HSE06 (partly with r2SCAN force constants) + T-matrix and Boltzmann transport gives F on the P site in InP (charge state +2, off-center F, free-carrier scattering neglected) (remark: the same calculation in r2SCAN missed its lab check on dopants that give free carriers; the defect's scattering is probably a little low; rough, as a distortion around the defect is nearly unstable) a critical defect density nc for a 10% loss of lattice thermal conductivity (LTC) at 300 K of 3.3e+17 per cm³ and a critical defect density nc for a 50% loss of lattice thermal conductivity (LTC) at 300 K of 9.3e+18 per cm³.
ωB97M(2)//PBE0-D3(BJ) predicts that the gas-phase reaction WBr5 + H2 → WHBr4 + HBr (remark: not checked against measurements; spin-orbit coupling is treated only roughly) has a reaction enthalpy at 298 K of 82.6 kJ/mol.
r2SCAN-D4//ωB97X-D3(BJ) predicts that Cl atom elimination from GeHFCl2 upon gas-phase electron capture to leave the GeHFCl⁻ anion (remark: not checked against measurements) has a thermochemical threshold at 0 K of 1.25 eV.
rev-vdW-DF2 gives the surface reaction Cu(CH3CH(CH3)NC(CH3)NC(CH3)CH3)_ads → Cu_ads + CH3CH(CH3)NC(CH3)NC(CH3)CH3_ads on Cu(111) (remark: this method missed its lab check) a forward barrier Ea,fwd, referenced to the adsorbed reactant of 1.14 eV.